DFT results

According to r2SCAN meta-GGA, Ru-adsorbed fcc Ir(111), 1 Ru atom per simulation cell (surface unit cell of area 102 Å²) has an avg. Ir-Ru bond length, deposit–substrate of 2.39 Å.